Computed values

Si(001)-2×1 with all other surface sites capped by H, band of the wag of GeH2 bonded to two Ge (one mode per cell) at the reacting site after the step Ge2H6(g) → Ge2H5* + H* (at the two atoms of one dimer (bare Ge and bare Ge)), 2.4 nm² cell; PBEsol (remark: not checked against measurements; the product may have lower forms); absolute IR intensity A per cell (E-field perpendicular to the surface) 36 km/mol